tin in place of indium plus added hydrogen close to where amorphous Al$_2$O$_3$ meets the (001) surface of bixbyite-phase In$_2$O$_3$, 6.6 Å into the bixbyite In2O3 from interface 1 | r2SCAN (remark: one site in one model; not checked against measurements) | energy of the passivation reaction (products minus reactants), with the atomic chemical potential set by H$_2$ molecules and E$_F$ at the centre of the gap of bixbyite In$_2$O$_3$: -0.69 eV